Calculated properties

Q: What does PBEsol give for tetragonal Mn$_{2}$Ge (I4/mmm)?
A: The atomic volume is 12.7 Å³ per atom.

Task: estimate the rev-vdW-DF2 result for monoclinic AsPSe$_{3}$ (C2/m).
Answer: atomic volume 23.0 Å³ per atom

Task: estimate the r²SCAN0 result for rhombohedral CsRbInBiI$_{6}$ (R3).
Answer: atomic volume 49.1 Å³ per atom

Task: estimate the LDA result for rhombohedral Cu$_{4}$Al$_{3}$ (R3).
Answer: atomic volume 12.4 Å³ per atom